First-principles data

Q: What does HSE06 ΔSCF on r2SCAN+rVV10 geometries give for a Si atom (bonded to 3 C and Cl) of intact adsorbed SiMe3Cl on β-Ga2O3 (010) surface without adsorbates (adsorbate coverage of 0.73 per nm²) (remark: not checked against measurements; the surface is metastable, as it has a lower form; at best metastable, as a reacted form is lower)?
A: The shift of the silicon 2p3/2 binding energy from that of silicon bonded to 3 C and one Cl in trimethylsilyl chloride vapour is 0.79 eV.

Task: estimate the PBEsol ΔSCF on r2SCAN+rVV10 geometries result for a Si atom (in C4H12NSi; bonded to 2 H and N, and to O of the surface) of the adsorbed product of the step SiH2(NEt2)2 → SiH2(NEt2)* + NEt2* on HfO2(-111) (monoclinic, clean surface) (adsorbate coverage of 0.76 per nm²) (remark: not checked against measurements; the product may have lower forms).
Answer: ΔBE Si 2p3/2 vs. isolated SiH2(NEt2)2 molecule (Si bonded to 2 H and 2 N) 0.69 eV

Task: estimate the HSE06 ΔSCF on r2SCAN+rVV10 geometries result for a Si atom (in Cl3Si; bonded to 3 Cl, and to Si of the surface) of the adsorbed product of the step SiCl3* → SiCl2* + Cl* (earlier: Si2Cl6 dissociates at its bond to SiCl3; SiCl3 = trichlorosilyl) on bare Si(100) slab with p(2×2) dimer buckling (adsorbate coverage of 0.85 per nm²) (remark: not checked against measurements; the product may have lower forms).
Answer: ΔE_B(Si 2p3/2) relative to Si coordinated by 3 Cl and one Si in Si2Cl6 gas -1.86 eV